Simulation summary

Q: What does PET-OMAD-S+D3(BJ) (machine-learned potential) give for BiAsSe$_{2}$Te (space group #160)?
A: The mean atomic volume is 25.1 Å3/atom.

Q: What does PET-OMAD-S (machine-learned potential) give for Ti$_{3}$V$_{3}$GaGe (space group #146)?
A: The bulk modulus K is 137 GPa.

Task: estimate the PBE result for V4ZnPbC2 (space group P-6m2) (on the lattice of Ti4ZnPbC2).
Answer: nearest-neighbor distance averaged over all atoms 2.315 Å and mean distance between the vanadium site and the 3 closest atoms 2.068 Å

Q: What does r²SCAN give for a 2D sheet of ordered W$_{0.5}$Mo$_{0.5}$S$_{2}$ (biaxially strained in plane by +0.5%)?
A: The IP is 5.99 eV.

Task: estimate the PBE result for SnPb3Se4 (space group Cmmm) (-1.5% biaxial strain in the (001) plane).
Answer: mean atomic volume 28.8 Å3/atom

Task: estimate the r²SCAN result for face-centered cubic gold.
Answer: electronic DOS in a window of about ±0.2 eV centered on the Fermi energy 0.271 states/eV per atom, mean carrier speed at the Fermi energy 14.21 10⁵ m/s, modulus of rigidity (Hill average) 18.74 GPa, polycrystalline Young's modulus (Hill) 54.06 GPa, second-order elastic constant C$_{11}$ 170.3 GPa and second-order elastic constant C$_{12}$ 148.0 GPa
Experimentally, it has a shear modulus of 27 GPa (polycrystal, pure, annealed), a Young's modulus of 80 GPa (fcc, 298 K), a C11 of 186 GPa (fcc) and a C12 of 164 GPa (single crystal, 298 K, adiabatic).

Q: What does HSE06@PBE give for a sheet of WMoSe4?
A: The electron affinity is 3.35 eV.

Q: What does LDA give for AlGe$_{2}$TaO$_{6}$ (space group #225)?
A: The formation energy from the elements is -2.31 eV/atom.

Q: What does revTPSS give for a sheet of As (+3% uniaxial strain in its plane, at right angles to a shortest lattice vector, other dimensions held)?
A: The hole conductivity effective mass (directional harmonic mean) is 0.143 m₀, the strain-induced change in total energy is 2.420 meV/atom and the uniaxial stress as force per unit width (positive for tension) is 0.603 N/m.

Q: What does PBE+D3(BJ) give for SnSSe (space group P21/m) (+1.6% biaxial strain in the (100) plane)?
A: The lattice constant a is 5.809 Å, the b lattice parameter is 3.818 Å, the unit-cell edge length c is 6.596 Å, the mass density is 5.216 g/cc, the nearest-neighbor distance averaged over all atoms is 2.647 Å and the smallest first-neighbour distance of tin is 2.604 Å.

Task: estimate the PBEsol result for ordered Sn$_{0.25}$Si$_{0.75}$O$_{2}$ (space group #5).
Answer: mass density 2.962 g/cc, nearest-neighbor distance averaged over all atoms 1.651 Å, lattice constant a 7.192 Å, b lattice parameter 7.150 Å, unit-cell edge length c 7.216 Å and β (conventional cell) 90.40 °

Task: estimate the LDA result for ordered Ge$_{0.25}$Si$_{0.75}$ (space group #156).
Answer: mean atomic volume 20.3 Å3/atom